First-principles data

Compound & Functional & Remark & Log10 of the forward rate constant in s⁻¹ (200 °C) & Log10 of the forward rate constant in s⁻¹ (300 °C) & Log10 of the forward rate constant in s⁻¹ (400 °C) & Log10 of the backward rate constant in s⁻¹ (300 °C, per site at unit coverages) \\
\hline
reaction Mo((CH3)3CN)(N(CH3)2)2* → Mo(N(CH3)2)2* + (CH3)3CN* on Si-terminated tetragonal MoSi2(112) & harmonic transition-state theory on rev-vdW-DF2 & this method missed its lab check on barriers; the barrier may be far too high, as the path may not begin at the reactant's lowest pose & 3.4 & 5.1 & 6.2 & -2.4 \\